DFT results

Crystal; System; Functional; Remark; Result
CCCHCO(ads) → CHCC(ads) + CO(ads) on CoSi₂(111) with Si termination; -; rev-vdW-DF2; not checked against measurements; ΔE of reaction with adsorbates at infinite separation -0.27 eV
reaction Ru(acac)(CO)* → Ru(acac)* + CO* on Ru(10-15); acac: acetylacetonate; optB88-vdW//rev-vdW-DF2; this method puts whole depositions too far uphill; ΔE of reaction with adsorbates at infinite separation -0.06 eV
reaction of adsorbed SiH₄ with adsorbed Br to give adsorbed SiH₃ and adsorbed HBr on Mo(110) pre-covered with 6.2 Br atoms per nm²; simulation cell of 1.12 nm² in the surface plane; optB88-vdW//rev-vdW-DF2; "not checked against measurements; an adsorbed state may be short-lived; it may split as it lands"; ΔE of reaction with adsorbates at infinite separation 1.38 eV
the reaction Al(N(CH3)2)2(CH3)* → Al(N(CH3)2)2* + CH3* on Al-terminated γ-TiAl(110); -; r²SCAN+rVV10//rev-vdW-DF2; "this method puts whole depositions too far uphill; the slab's lower magnetic state isn't used"; ΔE of reaction with adsorbates at infinite separation 0.41 eV
hydrogen-passivated silicon (110) surface outside the reaction site; "reaction GeH2(g) → GeH2* (addition to dangling bonds; the Ge atom bridges the two sites) at two bonded surface atoms (bare Ge and bare Ge), 1.25 nm² slab cell"; r²SCAN+rVV10; not checked against measurements; reaction energy relative to the separated reactants -2.40 eV
amorphous InGaZnO4 with 6.9 OH per nm²; etch step *Ga + *OH + HF(g) + NH3(g) → *Ga-F + H2O(g) + NH3(g) (HF turning OH into H2O, with NH3 as the proton's relay, with its F going to Ga), 1.16 nm² cell; r²SCAN+rVV10; "not checked against measurements; one patch of a glass that a learned potential made; the product is barely a minimum; the surface is metastable, as it has a lower form"; "energy of the adsorbed product state with respect to the separated reactants -1.82 eV; total desorption energy of both gaseous products 1.49 eV"
cleavage of iodine from surface-bound SiHI₂, with SiHI and I both staying adsorbed, on C54-TiSi₂(111) terminated by silicon; -; RPBE//rev-vdW-DF2; not checked against measurements; ΔE of reaction with adsorbates at infinite separation -0.28 eV
loss of one H atom from adsorbed CH₂C(O)CHC(O)CHO to the Cu(111) surface, leaving CH₂C(O)CHC(O)CO* and H*; -; r²SCAN+rVV10//rev-vdW-DF2; not checked against measurements; ΔE of reaction with adsorbates at infinite separation 0.67 eV
cleavage of fluorine from surface-bound AlF₂, with AlF and F both staying adsorbed, on Al₃Ta(110) terminated by aluminum; -; r²SCAN+rVV10//rev-vdW-DF2; this method puts whole depositions too far uphill; ΔE of reaction with adsorbates at infinite separation 0.87 eV
loss of one Cl atom from adsorbed SiCl₂ to the Rh(111) surface, leaving SiCl* and Cl*; -; rev-vdW-DF2; not checked against measurements; ΔE of reaction with adsorbates at infinite separation -0.59 eV
the reaction CO2* → CO* + O* on Si-terminated MnP-type RhSi(011) (axes b < a < c); -; optB88-vdW//rev-vdW-DF2; not checked against measurements; ΔE of reaction with adsorbates at infinite separation 0.31 eV
reaction Al(N(CH3)2)(EtCp)* → Al(EtCp)* + N(CH3)2* on Al/Ir-terminated IrAl(110); -; r²SCAN+rVV10//rev-vdW-DF2; this method puts whole depositions too far uphill; ΔE of reaction with adsorbates at infinite separation 0.40 eV
bare TiN(100); "reaction [CH3O]* + Ru(EtCp)2 → EtCp* + [CH3O]Ru(EtCp)* (Ru(EtCp)2 = bis(ethylcyclopentadienyl)ruthenium) at a full inhibitor layer of trimethoxy(phenyl)silane (bound by SiPh(OMe)3 → SiC8H11O2* + CH3O*; 1.1 per nm²), less one molecule per cell,, 1.78 nm² cell"; rev-vdW-DF2//r²SCAN+rVV10; "not checked against measurements; the separated products may be too high"; overall energy change of reaction from isolated reactants to isolated products 2.34 eV
the reaction NH3* → NH2* + H* on Ir(111) precovered with 3.1 acac per nm²; 1.61 nm² cell, acac: acetylacetonate; rev-vdW-DF2; "not checked against measurements; the layer rearranges into a higher form than its reference, and a lower one may exist; the layer rearranges into a lower form than its reference; the layer has a lower arrangement that the search missed; the search may have missed a lower arrangement of the layer"; ΔE of reaction with adsorbates at infinite separation 0.76 eV
reaction SiCl* + H* → HCl* + Si* on Si-terminated TiSi(210) (axes b < c < a); -; rev-vdW-DF2; not checked against measurements; ΔE of reaction with adsorbates at infinite separation 0.99 eV
SiClOC(CH₃)(CHC(CH₃)(O))(ads) → acac(ads) + SiCl(ads) on NiSi(111) (Ni/Si-terminated); acac: acetylacetonate; r²SCAN+rVV10//rev-vdW-DF2; not checked against measurements; ΔE of reaction with adsorbates at infinite separation -0.63 eV
AlI(ads) → Al(ads) + I(ads) on Al₃Ti(110) (Al termination); -; rev-vdW-DF2; this method puts whole depositions too far uphill; ΔE of reaction with adsorbates at infinite separation 0.14 eV
GeO₂ (amorphous); reaction Ge-O + HF → Ge-F + H-O of one molecule with one Ge-O bond, scissile bond of 1.77 Å chosen to give a low-energy product, attacked Ge center 4-fold coordinated by O, departing O 2-fold by Ge with a bond angle of 114°; rev-vdW-DF2 on r²SCAN+rVV10 geometries; "the same calculation in r2SCAN+rVV10 missed its lab check on reaction energies; a learned potential made the glass"; ΔEr with respect to the isolated gas molecule and the empty glass host (exothermic if < 0) -0.89 eV
clean W(110) surface; "reaction [CH2O]* + Mo(NtBu)2(NMe2)2 → NMe2* + [CH2O]Mo(NtBu)2(NMe2)* (Mo(NtBu)2(NMe2)2 = bis(tert-butylimido)bis(dimethylamido)molybdenum) at a full inhibitor layer of trimethoxy(propyl)silane (bound by Si(nPr)(OMe)3 → SiC5H13O2* + CH2O* + ½ H2; 2.0 per nm²), lateral cell area: 1.48 nm²"; rev-vdW-DF2//r²SCAN+rVV10; not checked against measurements; adsorbed-product state energy with respect to the isolated reactants 1.35 eV
the reaction SiHI2* → SiI2* + H* on Si-terminated tetragonal MoSi2(112); -; optB88-vdW//rev-vdW-DF2; "not checked against measurements; a pose with a barely broken bond is lower"; ΔE of reaction with adsorbates at infinite separation -0.26 eV
the reaction Al(C2H5)* → Al* + C2H5* on Al/Co-terminated CoAl(110); -; RPBE//rev-vdW-DF2; this method puts whole depositions too far uphill; ΔE of reaction with adsorbates at infinite separation 1.09 eV
scission of CH₃CH(CH₂)NCHCHNCH(CH₃)CH₃* into CH₃CH(CH₃)NCHCHNC(CH₂)CH₃* and H* on the (100) face of the δ phase of Ni₂Si terminated by Ni (axes b < a < c); -; optB88-vdW//rev-vdW-DF2; not checked against measurements; ΔE of reaction with adsorbates at infinite separation -0.23 eV
reaction Ir(acac)(CO)2* → Ir(acac)(CO)* + CO* on Si-terminated IrSi(011) (axes b < a < c); acac: acetylacetonate; rev-vdW-DF2; this method puts whole depositions too far uphill; ΔE of reaction with adsorbates at infinite separation -0.99 eV
amorphous HfO2 with 6.7 OH per nm²; "reaction [C5H7O2]* + Hf(OtBu)4 → OtBu* + [C5H7O2]Hf(OtBu)3* (Hf(OtBu)4 = tetrakis(tert-butoxo)hafnium) at a full inhibitor layer of acetylacetone (enol) (bound by Hacac + OH* → C5H7O2* + H2O; 3.3 per nm²), less one molecule per cell,, 1.19 nm² cell"; ωB97M-V//r²SCAN+rVV10; "not checked against measurements; one patch of a glass that a learned potential made"; adsorbed-product state energy with respect to the isolated reactants 0.01 eV